Simulation summary

## tetragonal Ti$_2$WNi (#123)
r2SCAN results
phonon-limited basal-plane resistivity at 300 K: 22.00 μΩ-cm
phonon-limited resistivity along the c axis at 300 K: 33.51 μΩ-cm
electron-phonon coupling strength λ: 0.522
300 K electron mean free path: 4.023 nm

## tetragonal PtCu (#129)
PBEsol results
phonon-limited basal-plane resistivity at 300 K: 5.494 μΩ-cm
phonon-limited resistivity along the c axis at 300 K: 8.691 μΩ-cm
electron-phonon coupling strength λ: 0.234
300 K electron mean free path: 14.77 nm

## ZrNbMoN3 (P-3m1)
r2SCAN results
phonon-limited basal-plane resistivity at 300 K: 55.90 μΩ-cm
phonon-limited resistivity along the c axis at 300 K: 155.5 μΩ-cm
electron-phonon coupling strength λ: 0.890
300 K electron mean free path: 2.402 nm

## hexagonal AuIn (#194)
r2SCAN results
phonon-limited basal-plane resistivity at 300 K: 10.53 μΩ-cm
phonon-limited resistivity along the c axis at 300 K: 14.33 μΩ-cm
electron-phonon coupling strength λ: 0.667
300 K electron mean free path: 9.042 nm

## AuCu6Zn (P4/mmm)
r2SCAN results
phonon-limited basal-plane resistivity at 300 K: 3.722 μΩ-cm
phonon-limited resistivity along the c axis at 300 K: 3.314 μΩ-cm
electron-phonon coupling strength λ: 0.185
300 K electron mean free path: 24.80 nm

## tetragonal NbTi$_2$InB (#123), with the lattice vectors of HfTi$_2$InB
r2SCAN results
phonon-limited basal-plane resistivity at 300 K: 106.3 μΩ-cm
phonon-limited resistivity along the c axis at 300 K: 57.18 μΩ-cm
electron-phonon coupling strength λ: 0.517
300 K electron mean free path: 2.155 nm

## tetragonal Y$_2$Hf$_2$GeSi (#99), with the lattice vectors of Y$_2$Ti$_2$GeSi
r2SCAN results
phonon-limited basal-plane resistivity at 300 K: 43.29 μΩ-cm
phonon-limited resistivity along the c axis at 300 K: 148.3 μΩ-cm
electron-phonon coupling strength λ: 0.444
300 K electron mean free path: 3.592 nm

## hexagonal NiCu$_5$ (#187)
r2SCAN results
phonon-limited basal-plane resistivity at 300 K: 2.633 μΩ-cm
phonon-limited resistivity along the c axis at 300 K: 3.861 μΩ-cm
electron-phonon coupling strength λ: 0.135
300 K electron mean free path: 27.93 nm

## CaPdAuZn (R3m), on the lattice of CaPdCuZn
r2SCAN results
phonon-limited basal-plane resistivity at 300 K: 9.625 μΩ-cm
phonon-limited resistivity along the c axis at 300 K: 25.30 μΩ-cm
electron-phonon coupling strength λ: 0.358
300 K electron mean free path: 11.23 nm

## tetragonal Ti$_2$ZnAl (#139)
r2SCAN results
phonon-limited basal-plane resistivity at 300 K: 20.45 μΩ-cm
phonon-limited resistivity along the c axis at 300 K: 40.06 μΩ-cm
electron-phonon coupling strength λ: 0.378
300 K electron mean free path: 4.704 nm

## rhombohedral Ca$_2$AgZn$_3$ (#166)
r2SCAN results
phonon-limited basal-plane resistivity at 300 K: 13.74 μΩ-cm
phonon-limited resistivity along the c axis at 300 K: 16.86 μΩ-cm
electron-phonon coupling strength λ: 0.403
300 K electron mean free path: 8.946 nm

## tetragonal AgCuAl$_2$ (#119), with the lattice vectors of AgCuZn$_2$
PBEsol results
phonon-limited basal-plane resistivity at 300 K: 7.715 μΩ-cm
phonon-limited resistivity along the c axis at 300 K: 10.06 μΩ-cm
electron-phonon coupling strength λ: 0.403
300 K electron mean free path: 11.03 nm

## tetragonal ZrAgAl$_2$ (#123), with the lattice vectors of ZrCuAl$_2$
PBEsol results
phonon-limited basal-plane resistivity at 300 K: 12.55 μΩ-cm
phonon-limited resistivity along the c axis at 300 K: 9.200 μΩ-cm
electron-phonon coupling strength λ: 0.225
300 K electron mean free path: 13.66 nm

## TiTa3V2N6 (R32), on the lattice of TiTa3Nb2N6
PBEsol results
phonon-limited basal-plane resistivity at 300 K: 64.78 μΩ-cm
phonon-limited resistivity along the c axis at 300 K: 33.19 μΩ-cm
electron-phonon coupling strength λ: 0.359
300 K electron mean free path: 4.355 nm

## LaNiGe (I41md), on the lattice of LaIrGe
PBEsol results
phonon-limited basal-plane resistivity at 300 K: 111.6 μΩ-cm
phonon-limited resistivity along the c axis at 300 K: 181.1 μΩ-cm
electron-phonon coupling strength λ: 0.840
300 K electron mean free path: 2.235 nm

## rhombohedral Ta$_2$AlC (#160), with the lattice vectors of V$_2$AlC
PBEsol results
phonon-limited basal-plane resistivity at 300 K: 5.266 μΩ-cm
phonon-limited resistivity along the c axis at 300 K: 28.29 μΩ-cm
electron-phonon coupling strength λ: 0.227
300 K electron mean free path: 18.03 nm
observed: unstrained Ta2AlC (P63/mmc): resistivity = 23 μΩ cm (273 K)